First-principles data

strontium zinc rhodium oxide (Sr2ZnRhO6) in R-3, No. 148
functional: DFT-r2SCAN
nearest-neighbour Rh–O distance: 1.93 angstrom
nearest-neighbour Zn–O distance: 2.05 angstrom
nearest-neighbour Sr–O distance: 2.53 angstrom

thallium magnesium vanadium oxide (TlMgVO4) in F-43m, No. 216
functional: DFT-r2SCAN
nearest-neighbour V–O distance: 1.70 angstrom
nearest-neighbour Mg–O distance: 1.90 angstrom
nearest-neighbour Tl–O distance: 3.46 angstrom